Calculations on the W_Si substitutional defect at the (114) symmetric [1-10]-tilt grain boundary in C11b WSi2 (in place of an silicon atom 1.9 Å from the boundary plane, one antisite atom per 0.82 nm²) with r²SCAN (remark: not checked against measurements) yield an energy change on moving the solute from a substitutional site in bulk WSi2 to the segregation site of -1.54 eV. With r²SCAN, we obtain for substitutional Cl on Si sites at the WSi2(110)/TiN(111) interface (tetragonal WSi2, Ti-terminated TiN) (on the highest-compression Si site, 1 solute per 0.71 nm², 4:9 surface-cell ratio, 0.2° in-plane rotation, TiN under 1.2% and 0.4% strain) (remark: not checked against measurements; an idealized interface, with no sites tried inside the TiN) an energy change on moving the solute from a substitutional site in bulk WSi2 to the segregation site of -1.57 eV. Calculations on Si substituting for W at the coincidence interface of tetragonal WSi2(110) with Ta-terminated WC-type TaN(0001) (substituting on the most open W site, one antisite atom per 0.71 nm², matched at 4:9 surface cells, rotated by 0.2°, TaN strained by 3.1% and 2.3%) with r²SCAN (remark: not checked against measurements; an idealized interface, with no sites tried inside the TaN) yield an energy change on moving the solute from a substitutional site in bulk WSi2 to the segregation site of -4.08 eV. With r²SCAN, we obtain for B substituting for Si at the coincidence interface of tetragonal WSi2(110) with Si-terminated 3C-SiC(111) (on the highest-compression Si site, 1 solute per 0.71 nm², 4:9 surface-cell ratio, 0.2° in-plane rotation, SiC under -1.7% and -2.5% strain) (remark: not checked against measurements; an idealized interface, with no sites tried inside the SiC) an energy change on moving the solute from a substitutional site in bulk WSi2 to the segregation site of 0.20 eV.